Calculated properties

With r²SCAN, we obtain for Ba2Be2HfO6 (C2/m) a magnetization M of 0.00 μB/atom.
Calculations on K2Pt8P (Amm2) with r²SCAN yield a magnetization M of 0.00 μB/atom.